r2SCAN gives P at the Ge position (site 9 of 12) in Ge$_3$C in R3m, No. 160 (2.78% P) a density of states N(E) averaged over approximately E$_F$ ± 0.4 eV of 0.137 states/eV per atom.
PBEsol gives PtAg$_2$H$_2$ in C2/m, No. 12 a density of states N(E) averaged over approximately E$_F$ ± 0.4 eV of 0.165 states/eV per atom.
r²SCAN+rVV10 predicts that Se at the As position in a sheet of In$_2$AsBi (25% Se) has a density of states N(E) averaged over approximately E$_F$ ± 0.4 eV of 0.199 states/eV per atom.
PBEsol gives Sb at the Si position (site 3 of 3) in VSi$_5$C$_6$ in P$\bar{4}$m2, No. 115 (20% Sb) a density of states N(E) averaged over approximately E$_F$ ± 0.4 eV of 0.326 states/eV per atom.
PBE gives the neutral Sn vacancy in TiSnS$_4$ in P2/m, No. 10 (24-atom cell) (remark: doubtful: the cell, or its vacuum, may be too small for this result) a density of states N(E) averaged over approximately E$_F$ ± 0.4 eV of 0.191 states/eV per atom.
PBE gives SnSi$_3$Ge$_4$ in P3m1, No. 156 a density of states N(E) averaged over approximately E$_F$ ± 0.4 eV of 0.052 states/eV per atom.
PBEsol predicts that MoIrCuAl6 in Cm has a density of states N(E) averaged over approximately E$_F$ ± 0.4 eV of 0.441 states/eV per atom.
PBE predicts that Pb at the Ti position (next to 6 C) in Ti$_2$CN in R$\bar{3}$m, No. 166 (25% Pb) has a density of states N(E) averaged over approximately E$_F$ ± 0.4 eV of 0.184 states/eV per atom.
PBE+D3(BJ) predicts that the neutral Se vacancy (site 2 of 3) in Ti$_2$SSe$_3$ in P3m1, No. 156 (24-atom cell) (remark: doubtful) has a density of states N(E) averaged over approximately E$_F$ ± 0.4 eV of 0.458 states/eV per atom.
r2SCAN gives Th$_3$Tl$_5$ in Cmcm, No. 63 a density of states N(E) averaged over approximately E$_F$ ± 0.4 eV of 0.558 states/eV per atom.
PBEsol predicts that neutral antisite Mg on the Li sublattice (site 1 of 6) in Li$_{11}$Mg in P$\bar{6}$m2, No. 187 (48-atom cell) has a density of states N(E) averaged over approximately E$_F$ ± 0.4 eV of 0.445 states/eV per atom.
PBEsol predicts that neutral antisite Ga on the Nb sublattice in Nb$_2$GaC MAX phase (32-atom cell) has a density of states N(E) averaged over approximately E$_F$ ± 0.4 eV of 0.393 states/eV per atom.
PBE predicts that Cu substituting for Au (next to 9 Au and 3 Sn) in Au5Sn in R32 (5% Cu) (remark: doubtful) has a density of states N(E) averaged over approximately E$_F$ ± 0.4 eV of 0.268 states/eV per atom.
optB88-vdW gives Hg at the Al position in rock-salt AlAs (1 in 16) a density of states N(E) averaged over approximately E$_F$ ± 0.4 eV of 0.409 states/eV per atom.
MS2 gives the neutral In vacancy in Heusler LiAg$_2$In (32-atom cell) a density of states N(E) averaged over approximately E$_F$ ± 0.4 eV of 0.287 states/eV per atom.
PBEsol gives neutral antisite As on the P sublattice in TaNbAsP in Imm2, No. 44 (36-atom cell) a density of states N(E) averaged over approximately E$_F$ ± 0.4 eV of 0.230 states/eV per atom.
PBE+rVV10L predicts that Ag substituting for Cu in CoCuSi4 in R-3m (1 in 4) has a density of states N(E) averaged over approximately E$_F$ ± 0.4 eV of 0.294 states/eV per atom.
PBE predicts that a neutral Ni-on-Co antisite in Co3NiSi8 in Pm-3m (24-atom cell) has a density of states N(E) averaged over approximately E$_F$ ± 0.4 eV of 0.231 states/eV per atom.
PBEsol predicts that Mn$_2$As in P4/nmm, No. 129 has a density of states N(E) averaged over approximately E$_F$ ± 0.4 eV of 0.728 states/eV per atom, a spin polarisation of the electronic states near the Fermi level of -18.56 % and a maximum atom-resolved spin moment of 2.895 Bohr magnetons. Measurements on it find an ordered moment of 3.5 μB (tetragonal, for Mn, 290 K, Mn II site).
PBE+D3(BJ) gives I at the Se position (site 2 of 2) in W$_3$VS$_4$Se$_4$ in P$\bar{6}$m2, No. 187 (25% I) a density of states N(E) averaged over approximately E$_F$ ± 0.4 eV of 0.311 states/eV per atom, a spin polarisation of the electronic states near the Fermi level of -15.32 %, a net μ$_{spin}$ per cell of 0.634 Bohr magnetons and a maximum atom-resolved spin moment of 0.600 Bohr magnetons.
PBE predicts that the neutral W vacancy (site 1 of 2) in W$_3$MoSi$_8$ in P2/m, No. 10 (24-atom cell) has a density of states N(E) averaged over approximately E$_F$ ± 0.4 eV of 0.115 states/eV per atom.
r²SCAN+rVV10 gives Au at the Ni position in C16 Zr$_2$Ni in I4/mcm, No. 140 (1 in 8) a density of states N(E) averaged over approximately E$_F$ ± 0.4 eV of 1.092 states/eV per atom.
vdW-DF-cx gives Ru at the Ir position in SrIr$_2$ in Fd$\bar{3}$m, No. 227 (1 in 16) (remark: doubtful: the average over energy may be far from the value at the Fermi level itself, and can even change the other way) a density of states N(E) averaged over approximately E$_F$ ± 0.4 eV of 0.946 states/eV per atom.
PBEsol gives EuS in Fm$\bar{3}$m, No. 225 (remark: doubtful) a density of states N(E) averaged over approximately E$_F$ ± 0.4 eV of 0.936 states/eV per atom and a spin polarisation of the electronic states near the Fermi level of 80.74 %.
LDA predicts that the neutral Ge vacancy in Si$_2$CGe in R3m, No. 160 (28-atom cell) has a density of states N(E) averaged over approximately E$_F$ ± 0.4 eV of 0.146 states/eV per atom.
PBEsol gives the neutral Si vacancy in hexagonal Ta$_5$Si$_3$ in P6$_3$/mcm, No. 193 (32-atom cell) a density of states N(E) averaged over approximately E$_F$ ± 0.4 eV of 0.635 states/eV per atom.
rVV10 predicts that the neutral Sn vacancy (site 5 of 5) in Sn$_5$C$_4$Ge in Cm, No. 8 (30-atom cell) has a density of states N(E) averaged over approximately E$_F$ ± 0.4 eV of 0.263 states/eV per atom.
r2SCAN gives F at the C position in NbMo$_2$CN$_2$ in P3m1, No. 156 (1 in 4) a density of states N(E) averaged over approximately E$_F$ ± 0.4 eV of 0.406 states/eV per atom.
PBE gives Ag substituting for Cu (next to 3 Co and 9 Cu) in CoCu in P-3m1 (16.7% Ag) a density of states N(E) averaged over approximately E$_F$ ± 0.4 eV of 0.777 states/eV per atom, a spin polarisation of the electronic states near the Fermi level of -58.01 %, a net μ$_{spin}$ per cell of 9.99 Bohr magnetons and a maximum atom-resolved spin moment of 1.764 Bohr magnetons.
LDA predicts that Cu substituting for Au (next to 6 Ga and 3 Mg) in MgAuGa in P31m (1 in 9) has a density of states N(E) averaged over approximately E$_F$ ± 0.4 eV of 0.286 states/eV per atom.
LDA predicts that Pt (remark: doubtful) has a density of states N(E) averaged over approximately E$_F$ ± 0.4 eV of 1.512 states/eV per atom.
PBEsol gives N substituting for O (site 1 of 4) in KLaFeTaO6 in P4mm (16.7% N) (remark: not the ground state) a density of states N(E) averaged over approximately E$_F$ ± 0.4 eV of 0.256 states/eV per atom, a spin polarisation of the electronic states near the Fermi level of -38.20 %, a net μ$_{spin}$ per cell of 3.369 Bohr magnetons and a maximum atom-resolved spin moment of 2.492 Bohr magnetons.